{"compound": "MeOH adsorbed on amorphous SiO2 with 4.1 Si-CH3 per nm²", "system": "0.69 intact molecules per nm²", "method": "rev-vdW-DF2//r²SCAN+rVV10", "remark": "not checked against measurements; one small patch, and a learned potential made the glass", "adsorption energy E_ads (negative = exothermic) [eV]": -0.41}
{"compound": "NH₃ adsorbed on Cl-terminated Si(111), with one Cl on each top Si atom", "system": "0.87 intact molecules per nm²", "method": "CCSD(T)-corrected RPA+rSE//r²SCAN+rVV10", "remark": "not checked against measurements", "adsorption energy E_ads (negative = exothermic) [eV]": -0.12}